First-principles data

Al3In3P4As2 (space group P3m1, trigonal)
functional: DFT-PBEsol
C13: 39.72 GPa
C33: 137.3 GPa
C44: 31.11 GPa
ν (Hill average): 0.285
estimated Vickers hardness (empirical correlation): 5.396 GPa
longitudinal wave velocity of the polycrystalline aggregate: 5.393 km s⁻¹